First-principles data

Within HSE06, Hg1 Mg1 Se2 Te2 Zn2 (C2, no. 5) is found to have an average electron effective mass of 0.13 m0. Within HSEsol, Y2Cu2Te (P-6m2) is found to have a lowest ω_opt(Γ) (< 0 if imaginary) of 62.72 1/cm.